DFT results

Task: estimate the r2SCAN result for Au2 V1(011) surface [#71] (top layer V, then Au and, on the other side, top layer Au, then Au).
Answer: average surface energy of the two slab faces 1.75 J/m2 and mean tensile surface stress averaged over in-plane directions 0.7 N/m

Task: estimate the r2SCAN result for Ir1 O6 Sr1 Te1(0001) surface [#149] (top layer half a plane of Sr, then 3 O).
Answer: directionally averaged tensile surface stress -1.0 N/m